1. Bi₂Cl₂STe (P3m1, no. 156), Sb incorporated on the Te sublattice, 25% Sb-doped: r²SCAN+rVV10 (remark: doubtful: the moment doesn't fit the electron count, so bands are partly filled on this k-mesh) net magnetic moment of the simulation cell (spin only) 0.556 Bohr magnetons, largest atomic spin magnetic moment 0.126 Bohr magnetons
2. Sb₂SnTe₄ (R3̄m, no. 166), Ti incorporated on the Sb sublattice, 1-in-8 replacement: PBEsol+SOC (remark: doubtful: the moment doesn't fit the electron count, so bands are partly filled on this k-mesh) net magnetic moment of the simulation cell (spin only) 0.888 Bohr magnetons, largest atomic spin magnetic moment 0.736 Bohr magnetons, largest absolute orbital contribution to an atom's magnetic moment 0.095 Bohr magnetons
3. Al₄Ga₂InN₇ (R3m, no. 160), neutral vacancy on the Ga sublattice (site 1 of 2), simulation box of 42 atoms: r²SCAN+D4 net magnetic moment of the simulation cell (spin only) 3 Bohr magnetons, largest atomic spin magnetic moment 0.593 Bohr magnetons
4. MoTe₈V₂W (P3m1, no. 156), Ta incorporated on the Mo sublattice, 1-in-4 replacement: r2SCAN (remark: doubtful: the moment doesn't fit the electron count, so bands are partly filled on this k-mesh) net magnetic moment of the simulation cell (spin only) 8.112 Bohr magnetons, largest atomic spin magnetic moment 1.258 Bohr magnetons
5. AsBiCs₂Sr₂ (P4mm, no. 99), neutral interstitial As, simulation box of 24 atoms: r²SCAN+D3(BJ) net magnetic moment of the simulation cell (spin only) 1 Bohr magnetons, largest atomic spin magnetic moment 0.218 Bohr magnetons
6. AlO₄W (C2/m, no. 12), As incorporated on the O sublattice (site 3 of 3), 1-in-24 replacement: PBEsol net magnetic moment of the simulation cell (spin only) 1 Bohr magnetons, largest atomic spin magnetic moment 0.164 Bohr magnetons
7. GePtS₂Se (C2/m, no. 12), P incorporated on the S sublattice (2-fold site), 5% P-doped: r²SCAN+rVV10 net magnetic moment of the simulation cell (spin only) 1 Bohr magnetons, largest atomic spin magnetic moment 0.447 Bohr magnetons
8. Au₃MnTi₄ (P4/mmm, no. 123), Zr incorporated on the Ti sublattice (13-fold site), 6.25% Zr-doped: r2SCAN (remark: doubtful) net magnetic moment of the simulation cell (spin only) 9.693 Bohr magnetons
9. ordered Hf₀.₂₅Zr₀.₇₅O₂ (C222, no. 21), neutral vacancy on the Zr sublattice (site 1 of 2), simulation box of 36 atoms: r²SCAN+D3(BJ) net magnetic moment of the simulation cell (spin only) 4 Bohr magnetons, largest atomic spin magnetic moment 0.727 Bohr magnetons
10. double perovskite GeLa₂MgO₆, Ta incorporated on the Mg sublattice, 1-in-4 replacement: PBEsol net magnetic moment of the simulation cell (spin only) 3 Bohr magnetons, largest atomic spin magnetic moment 0.965 Bohr magnetons
11. CdCu₂S₄Si (I4̄2m, no. 121), Bi incorporated on the Cd sublattice, 1-in-5 replacement: PBEsol net magnetic moment of the simulation cell (spin only) 1 Bohr magnetons, largest atomic spin magnetic moment 0.268 Bohr magnetons
12. Sc2InAl3N6 (P-3m1), neutral N interstitial, 48-atom cell: r2SCAN net magnetic moment of the simulation cell (spin only) 1 Bohr magnetons, largest atomic spin magnetic moment 0.184 Bohr magnetons
13. B₂Cu₂SSe₃ (C2, no. 5), As incorporated on the S sublattice, 1-in-4 replacement: r2SCAN (remark: doubtful: the moment doesn't fit the electron count, so bands are partly filled on this k-mesh) net magnetic moment of the simulation cell (spin only) 0.889 Bohr magnetons, largest atomic spin magnetic moment 0.131 Bohr magnetons
14. ordered Cd₀.₅Zn₀.₅O (Cm, no. 8), neutral vacancy on the Cd sublattice (site 2 of 4), simulation box of 32 atoms: PBEsol (remark: doubtful: the moment doesn't fit the electron count, so bands are partly filled on this k-mesh) net magnetic moment of the simulation cell (spin only) 1.605 Bohr magnetons, largest atomic spin magnetic moment 0.311 Bohr magnetons
15. PbRb₄SnZn₂ (Amm2, no. 38), neutral vacancy on the Sn sublattice, simulation box of 32 atoms: PBEsol (remark: doubtful) net magnetic moment of the simulation cell (spin only) 0.450 Bohr magnetons, largest atomic spin magnetic moment 0.016 Bohr magnetons
16. ordered Ge₂.₅Si₂.₅C (P3m1, no. 156), neutral vacancy on the Si sublattice (next to 3 C and 1 Ge), simulation box of 36 atoms: ωB97X (remark: doubtful) net magnetic moment of the simulation cell (spin only) 0.500 Bohr magnetons, largest atomic spin magnetic moment 0.062 Bohr magnetons